Computed values

MgSc₂Si₂ in P4/mbm, tetragonal, same cell size and shape as Sc₂AlSi₂ / DFT (r2SCAN) / phonon-induced electrical resistivity parallel to the basal plane at 300 K 27.34 micro-ohm cm / c-axis electron-phonon resistivity at 300 K 21.68 micro-ohm cm / e-ph coupling constant 0.217 / electronic mean free path ℓ at 300 K 10.41 nm
TaHfW4Mo2 in P-4m2 / DFT (r2SCAN) / phonon-induced electrical resistivity parallel to the basal plane at 300 K 5.585 micro-ohm cm / c-axis electron-phonon resistivity at 300 K 5.465 micro-ohm cm / e-ph coupling constant 0.242 / electronic mean free path ℓ at 300 K 16.14 nm